- a-SiO2 (4.1 OH/nm²), band of the bend of OH bonded to Si (the higher in wavenumber of 2 such; one mode per cell) at the reacting site after the step O-H* + SiMe3Cl → O-SiMe3* + HCl, 1.5 nm² cell: DFT (PBEsol) (remark: such values missed their lab check in r2SCAN+rVV10; one small patch, and a learned potential made the glass; the product may have lower forms) ω_harm 1189 1/cm